Simulation summary

Within r2SCAN meta-GGA, SrNi2GeN (space group Cmcm, #63) is found to have a saturation magnetization of 0.16 T and an electron spin polarisation at εF of -3 %.

Within r2SCAN meta-GGA, Ta8Mo (space group I4/mmm, #139) is found to have a ⟨V_Bader⟩(Ta) of 17.7 Å3 and a ⟨V_Bader⟩(Mo) of 18.4 Å3.